Within r²SCAN+rVV10, Br6NaRbRe [P-31c] is found to have a minimum rhenium–bromine bond distance d_min of 2.52 Å, a minimum sodium–bromine bond distance d_min of 2.91 Å and a minimum rubidium–bromine bond distance d_min of 3.35 Å.

Within r²SCAN+rVV10, FRbS2Zr [P21/m] is found to have a minimum zirconium–fluorine bond distance d_min of 2.00 Å, a minimum zirconium–sulfur bond distance d_min of 2.52 Å and a minimum rubidium–fluorine bond distance d_min of 2.70 Å.

Within r²SCAN, BaIrSn2Ge [I4mm] is found to have a minimum iridium–germanium bond distance d_min of 2.39 Å, a minimum iridium–tin bond distance d_min of 2.66 Å and a minimum barium–germanium bond distance d_min of 3.47 Å.

Within r²SCAN, ScNb2B6 [P6/mmm] is found to have a nearest-neighbour spacing d(B–B) of 1.79 Å, a minimum niobium–boron bond distance d_min of 2.46 Å and a minimum scandium–boron bond distance d_min of 2.46 Å.

Within r²SCAN, CaFeLa2Y [P4/mmm] is found to have a minimum lanthanum–iron bond distance d_min of 2.72 Å, a minimum yttrium–iron bond distance d_min of 2.84 Å and a minimum calcium–yttrium bond distance d_min of 3.85 Å.

Within r²SCAN, InLa3Sn3 [C2/m] is found to have a minimum indium–tin bond distance d_min of 2.97 Å, a nearest-neighbour spacing d(Sn–Sn) of 3.02 Å and a minimum lanthanum–tin bond distance d_min of 3.29 Å.

Within r²SCAN+rVV10, Ag2Br9CdCs3 [P-3m1] is found to have a minimum silver–bromine bond distance d_min of 2.68 Å, a minimum cadmium–bromine bond distance d_min of 2.73 Å and a minimum cesium–bromine bond distance d_min of 3.82 Å.

Within r²SCAN, AlLa4Ni [P21/m] is found to have a minimum lanthanum–nickel bond distance d_min of 2.64 Å and a minimum lanthanum–aluminum bond distance d_min of 3.20 Å.

Within r²SCAN, Co6Si4Y [P-6m2] is found to have a minimum cobalt–silicon bond distance d_min of 2.27 Å and a minimum yttrium–silicon bond distance d_min of 2.89 Å.

Within r²SCAN, Cu4Ge4Y3 [Immm] is found to have a minimum copper–germanium bond distance d_min of 2.47 Å and a minimum yttrium–germanium bond distance d_min of 2.93 Å.

Within r²SCAN, Cu11Mg4O15 [Pm] is found to have a minimum copper–oxygen bond distance d_min of 1.90 Å and a minimum magnesium–oxygen bond distance d_min of 2.01 Å.

Ti3MnRh2Ga3 [P-62m] was studied in r²SCAN, where its minimum titanium–manganese bond distance d_min equals 2.43 Å, its minimum titanium–rhodium bond distance d_min equals 2.62 Å and its minimum manganese–gallium bond distance d_min equals 2.65 Å.

Within r²SCAN+U+rVV10, Cl8Co2K3 [P-1] is found to have a minimum cobalt–chlorine bond distance d_min of 2.21 Å and a minimum potassium–chlorine bond distance d_min of 3.02 Å.

Within r²SCAN+U, Mo2O13P3 [P21/c] is found to have a minimum phosphorus–oxygen bond distance d_min of 1.49 Å and a minimum molybdenum–oxygen bond distance d_min of 1.65 Å.

Ag2NpO10P2 [C2/m] was studied in r²SCAN, where its minimum phosphorus–oxygen bond distance d_min equals 1.52 Å, its minimum neptunium–oxygen bond distance d_min equals 1.77 Å and its minimum silver–oxygen bond distance d_min equals 2.13 Å.

Mn4Co7As6 [Im-3m] was studied in r²SCAN, where its minimum cobalt–arsenic bond distance d_min equals 2.38 Å and its minimum manganese–cobalt bond distance d_min equals 2.72 Å.

PaUS4 [I41/amd] was studied in r²SCAN, where its minimum protactinium–sulfur bond distance d_min equals 2.80 Å and its minimum uranium–sulfur bond distance d_min equals 2.86 Å.

Within r²SCAN, AlRhSc [P-62m] is found to have a minimum rhodium–aluminum bond distance d_min of 2.54 Å and a minimum scandium–rhodium bond distance d_min of 2.80 Å.

Within r²SCAN+U, As2O9Sr2V [Cc] is found to have a minimum vanadium–oxygen bond distance d_min of 1.65 Å, a minimum arsenic–oxygen bond distance d_min of 1.66 Å and a minimum strontium–oxygen bond distance d_min of 2.53 Å.

IrO6OsTl [Imma] was studied in r²SCAN, where its minimum osmium–oxygen bond distance d_min equals 1.87 Å, its minimum iridium–oxygen bond distance d_min equals 1.92 Å and its minimum thallium–oxygen bond distance d_min equals 2.79 Å.

Bi3Ga2In4 [P-1] was studied in r²SCAN+rVV10, where its minimum gallium–bismuth bond distance d_min equals 2.92 Å, its minimum indium–gallium bond distance d_min equals 2.92 Å and its minimum indium–bismuth bond distance d_min equals 3.23 Å.

Sr4PdIn3 [Pmm2] was studied in r²SCAN, where its minimum palladium–indium bond distance d_min equals 2.76 Å, its nearest-neighbour spacing d(In–In) equals 3.01 Å, its minimum strontium–palladium bond distance d_min equals 3.23 Å and its minimum strontium–indium bond distance d_min equals 3.33 Å.

Cl2Cu3O8PbV2 [Ibam] was studied in r²SCAN+U, where its minimum vanadium–oxygen bond distance d_min equals 1.69 Å, its minimum copper–oxygen bond distance d_min equals 1.94 Å, its minimum lead–oxygen bond distance d_min equals 2.61 Å and its minimum copper–chlorine bond distance d_min equals 2.77 Å.

Within r²SCAN, AgInLaPd [R3m] is found to have a minimum palladium–indium bond distance d_min of 2.76 Å, a minimum lanthanum–palladium bond distance d_min of 2.86 Å and a minimum silver–indium bond distance d_min of 2.98 Å.

Within r²SCAN, Zr3Ti3CoAs2 [P-62m] is found to have a minimum titanium–cobalt bond distance d_min of 2.45 Å, a minimum titanium–arsenic bond distance d_min of 2.79 Å and a minimum zirconium–arsenic bond distance d_min of 2.79 Å.

Na3PmAc2Te6 [C2/m] was studied in r²SCAN+rVV10, where its minimum promethium–tellurium bond distance d_min equals 3.18 Å, its minimum sodium–tellurium bond distance d_min equals 3.23 Å and its minimum actinium–tellurium bond distance d_min equals 3.29 Å.

Cl8Na6Tl [Fm-3m] was studied in r²SCAN+rVV10, where its minimum sodium–chlorine bond distance d_min equals 2.80 Å and its minimum thallium–chlorine bond distance d_min equals 2.82 Å.

CoIrNi2 [Cm] was studied in r²SCAN, where its minimum cobalt–nickel bond distance d_min equals 2.49 Å, its nearest-neighbour spacing d(Ni–Ni) equals 2.50 Å and its minimum nickel–iridium bond distance d_min equals 2.55 Å.

CrGaPt [Cm] was studied in r²SCAN, where its minimum platinum–gallium bond distance d_min equals 2.61 Å, its minimum chromium–gallium bond distance d_min equals 2.64 Å and its nearest-neighbour spacing d(Cr–Cr) equals 2.66 Å.

Within r²SCAN, HfSiTa2 [Cmcm] is found to have a minimum tantalum–silicon bond distance d_min of 2.59 Å and a minimum hafnium–silicon bond distance d_min of 2.77 Å.

Within r²SCAN, Zr2Ni2Sn [P4/mbm] is found to have a nearest-neighbour spacing d(Ni–Ni) of 2.50 Å, a minimum zirconium–nickel bond distance d_min of 2.67 Å and a minimum nickel–tin bond distance d_min of 2.80 Å.

InLa4Mg3 [R-3m] was studied in r²SCAN, where its minimum lanthanum–magnesium bond distance d_min equals 3.38 Å and its minimum lanthanum–indium bond distance d_min equals 3.43 Å.